DFT results

At the r2SCAN+rVV10 level, a C atom (bonded to H and 2 C, and to N of the surface) of intact adsorbed Ru(EtCp)2 on beta-Si₃N₄ (0001) (clean surface) (adsorbed at an areal density of 0.67/nm²) (remark: the surface is metastable, as it has a lower form; partly dissociated, with a bond stretched by over 18%) shows a C-H bond distance of 1.10 angstrom, an interatomic distance between bonded C atoms of 1.56 angstrom, a C–N bond length to the surface of 1.47 angstrom and a perpendicular height above the outermost heavy atom of the adsorbate-free substrate of 1.1 angstrom.

At the RPBE//rev-vdW-DF2 level, the reaction H2* + I* → HI* + H* on Al-terminated D023-ZrAl3(110) shows a ΔE‡ from the separately adsorbed reactants of 1.66 eV.

At the r2SCAN level, an O atom (bonded to 2 Ga and 1 Zn at 1.80 to 1.99 Å) in amorphous GaZnO_x (Ga/Zn = 5/1) (melt-quench model no. 3, without defects) (remark: such values missed their lab check; a learned potential made the glass) shows a C_Q (e²qQ/h) of ¹⁷O of 4.97 MHz and an asymmetry parameter of the nuclear quadrupole interaction of 0.61.

According to HSE06, Pd on Ga's site in beta-Ga2O3 [C2/m] (charge -1, spin 1, on the Ga site with 6 O at a mean 2.00 Å, about Cs symmetry, nucleus: O with 2 Ga at 1.79 Å and 1 Pd at 2.12 Å, 2.12 Å from the atom with the most spin) has a smallest-magnitude principal value of the ¹⁷O hyperfine tensor of -41.5 MHz, a principal component of A(¹⁷O) with the second-largest magnitude of -41.6 MHz, a ¹⁷O A-tensor eigenvalue of largest magnitude of -59.4 MHz and a core-polarisation term of the isotropic ¹⁷O HFCC of 3.74 MHz.

At the PBEsol ΔSCF on r2SCAN+rVV10 geometries level, a surface O atom (bonded to 3 Al; accepting an H bond from O; 2.3 Å below the adsorbate-free surface's top heavy atom) beside intact adsorbed EtOH on OH-terminated α-Al₂O₃(0001) with terminal and bridging OH densities of 5.1 and 5.1 nm⁻², respectively (adsorbed at an areal density of 0.73/nm²) (remark: a bond of the surface opens) shows an O 1s binding energy (referenced to the vacuum level of the adsorbate-free surface, calibrated to one measured line) of 536.44 eV and an O 1s chemical shift referenced to the substrate's own O 1s line of -0.07 eV.

At the r2SCAN molecular dynamics level, one impact of a neutral 25 eV Ar atom on α-quartz SiO₂(0001) with 9.7 geminal silanols per nm² (incidence along the surface normal, lateral distance 1.53 Å to an O at the top and 1.77 Å to a H 0.1 Å below the top, slab temperature 0 K) (remark: the total energy wasn't well conserved; one trajectory, not a mean) shows a max. recoil KE of any Si slab atom of 1.75 eV, a max. recoil KE of any O slab atom of 7.10 eV and a max. recoil KE of any H slab atom of 1.09 eV.

According to rev-vdW-DF2, the reaction CH3CH2CH2CH2* → CH3CH2CH2CH* + H* on Co/Si-terminated CoSi2(110) (remark: the barrier may be too low, as DFT didn't follow the whole path) has a stretched C-H bond length in the TS geometry (bond breaking) of 1.72 angstrom, an imaginary frequency of the transition state (magnitude, rigid slab) of 397 cm⁻¹, a Bader charge on the adsorbate in the transition state (net) of -1.01 e and a zero-point energy correction to the forward activation energy of -0.12 eV.

At the r2SCAN-D4//ωB97X-D3(BJ) level, the gas-phase protolysis Sc(MeCp)3 + N2H4 → Sc(NH2NH)(MeCp)2 + MeCpH (MeCpH: 1-methylcyclopentadiene) (remark: the same calculation in ωB97M-V missed its lab check on activation energies) shows a ΔH‡(298 K) relative to separated reactants on the singlet surface of -7.4 kJ/mol.

At the PBEsol level, the band of the antisymmetric C-H stretch of CH3 bonded to Si (6 modes per cell) at the reacting site after the step SiMe3(NMe2) → SiMe3* + NMe2* on bare monoclinic ZrO2(-111) (1.3 nm² cell) (remark: not checked against measurements; the product may have lower forms) shows a per-cell infrared absorption intensity for light polarized normal to the surface of 12 km/mol.

According to r2SCAN on HSE06 geometries, the point defect Co_Sn in tetragonal rutile tin dioxide (charge +1, spin 1, about C2v symmetry, nucleus: O with 1 Co at 1.81 Å and 2 Sn at 2.13 Å, 1.81 Å from the atom with the most spin) (remark: the ground state is unsure) has an eQV_zz/h at the ¹⁷O nucleus of -5.91 MHz and a Voronoi atomic spin population ρ of 0.101 electrons.

At the r2SCAN on HSE06 geometries level, the Ta_Hf–Hᵢ center in ferroelectric orthorhombic hafnium oxide (charge -1, spin 1/2, about C1 symmetry, nucleus: Ta with 1 H at 1.82 Å and 7 O at 2.02 to 2.73 Å, part of the defect and with the most spin) (remark: transition-metal guests' couplings missed their lab check; the electron may be partly the host's own; the orbital term is left out, and may be large; the isotropic part lacks core polarization; in a test radical the isotropic part was over 25% off the all-electron value) shows an anisotropic hf constant b(¹⁸¹Ta) (defined by A∥ = a + 2b) of 42.4 MHz.

According to RPBE on rescaled r2SCAN geometries, He trapped at a vacancy of Rh in cubic rhodium aluminide [Pm3̄m] (He neighbors: 8 Al + 6 Rh, incl. vacancy formation energy, μ(He) from He(g), μ(Rh) from elemental Rh) (remark: not checked against measurements) has a heat of solution without zero-point correction of 3.37 eV and an E_sol incl. r2SCAN ZPE of 3.47 eV.

At the HISS level, an O vacancy near the interface of SiO2 on Si0.75Ge0.25(110) strained to Si (2.6 Å into the amorphous SiO2 from interface 2, at a site bonded to 2 Si) (remark: one site in one model; one charge is only metastable; its rebonding leaves an atom further out short of a bond; the same calculation in HSE06 missed its lab check) shows an E(+2/0) − EV, with EV of Si₀.₇₅Ge₀.₂₅ of -0.52 eV.

At the PW6B95-D3(BJ)//ωB97X-D3(BJ) level, the pre-reactive complex for the silylation reaction NiCl₂ + SiH₂Cl₂ → Ni(SiHCl₂)Cl + HCl in the gas phase (multiplicity = 3) (remark: not checked against measurements) shows a ΔH_298 with respect to the isolated reactants of -39.8 kJ/mol.

According to PBEsol ΔSCF on r2SCAN+rVV10 geometries, an Al atom (in AlCl2; bonded to 2 Cl, and to 3 O of the surface) of the adsorbed product of the step O-H* + AlCl3 → O-AlCl2* + HCl on amorphous Ta₂O₅ with a surface OH density of 4.7 nm⁻² (adsorbed at an areal density of 0.79/nm²) (remark: not checked against measurements; one small patch, and a learned potential made the glass; the surface is metastable, as it has a lower form; the product may have lower forms) has an Al 2p3/2 binding energy shift relative to Al bonded to 3 Cl in gas-phase AlCl₃ of -3.48 eV.

According to PBEsol, the band of the symmetric In-C stretch of CH3 bonded to In (one mode per cell) at the reacting site after the step InMe3 → InMe2* + Me* on bare rhodium (111) substrate (1.0 nm² supercell) (remark: the product may have lower forms) has an average length of the stretching bonds of 2.191 angstrom.

At the r2SCAN+rVV10 with spin–orbit coupling level, vanadium on Zr's site in free-standing monolayer ZrNCl (β) (remark: such values missed their lab check) shows a donor level (+1/0) above Ev of 1.35 eV, a donor level (+1/0) below Ec of 0.84 eV, a defect level ε(+1/0) with respect to the vacuum level of -5.60 eV, an acceptor level (0/-1) above Ev of 1.90 eV, an acceptor level (0/-1) below Ec of 0.29 eV and a defect level ε(0/-1) with respect to the vacuum level of -5.05 eV.

According to PBEsol on HSE06 geometries, the O_C–Si_C center in 4H-silicon carbide [P6₃mc] (4H polytype, charge +1, spin 1/2, on the hexagonal site of C and the quasi-cubic site of C, about Cs symmetry, nucleus: Si with 4 C at 1.86 to 1.90 Å, 3.1 Å from the atom with the most spin, mean of 2 alike) (remark: this charge is never the stable one) has a Voronoi atomic spin population ρ of 0.010 electrons.

At the r2SCAN+rVV10 level, SiMe3Cl adsorbed on zinc-blende ZnS(110), with one H2S for each top Zn, a third of them split into SH and H (coverage 0.82 per nm², intact) shows a nearest nonbonded approach of adsorbate Cl to surface H of 2.84 angstrom and a largest Δd(Si-Cl) on adsorption of 0.019 angstrom.

At the r2SCAN+rVV10 on rev-vdW-DF2 geometries level, an ordered monolayer of the silanetriol C4H12O3Si (O-H* + R-Si(OH)3 → O-Si(OH)2R* + H2O, R = butyl) on Si(111), with one OH on each top Si atom (grafting density 3.91 molecules/nm², 2 per simulation cell) (remark: this kind of calculation missed its lab check; such changes were mostly too negative; the silanes aren't cross-linked) shows a ΔΦ (vacuum level shift, no band bending) of 0.40 eV.

According to LAK on r2SCAN geometries, an O atom (bonded to 3 In; to 3 In and 1 Zn without the defect; 3.07 Å from the defect) at an O vacancy holding two H (charge 0; as two H on metals; the missing O was bonded to 2 In and 2 Zn; nearest metals Zn at 2.1 Å, In at 2.3 Å, In at 2.5 Å, In at 3.0 Å and Zn at 3.3 Å) in amorphous InZnO_x (In/Zn = 2/1) (remark: such values missed their lab check; a learned potential made the glass; includes a lasting rearrangement of the glass) has a C_Q (e²qQ/h) of ¹⁷O of 4.75 MHz.

According to LAK on r2SCAN geometries, an O atom (bonded to 1 In and 3 Zn; 1.79 Å from the defect) at an O vacancy (charge +2; the missing O was bonded to 1 In and 3 Zn; nearest metals Zn at 1.6 Å, Zn at 2.2 Å, Zn at 2.2 Å, In at 3.2 Å and In at 3.3 Å) in amorphous InZnO_x (In/Zn = 1/2) (remark: such values missed their lab check; a learned potential made the glass; includes a lasting rearrangement of the glass) has a C_Q (e²qQ/h) of ¹⁷O of -2.64 MHz.

At the ωB97X-D3(BJ) level, the transition state of the gas-phase ligand exchange Rh(acac)(cod) + Al(CH3)2Cl → Rh(cod)Cl + Al(acac)(CH3)2 (singlet path, step 2 of 2; acac: acetylacetonate, cod: 1,5-cyclooctadiene) shows an Al–O separation for the bond created by the reaction of 1.87 angstrom and a Mayer bond order (MBO) of the Al–O bond created during the reaction of 0.70.

According to rev-vdW-DF2//r2SCAN+rVV10, the etch step (*Si)Ge(OH)3 + H2O(g) → *SiH + Ge(OH)4(g) (H2O breaking the last Ge-Si back bond; once the site has reacted with 2 H2O) on Si0.5Ge0.5(100)-(2×1), with one H on each dimer atom (at the Ge that starts bonded to O at 1.78, O at 1.79, O at 1.80 and Si at 2.39 Å, whose 2.39 Å bond breaks, 1.22 nm² cell) (remark: r2SCAN+rVV10 missed its lab check on barriers; a lower path may exist; one random arrangement of the alloy) has an energy barrier from the adsorbed reactants to the transition state of 1.91 eV and an energy of the transition state with respect to the infinitely separated reactants of 1.47 eV.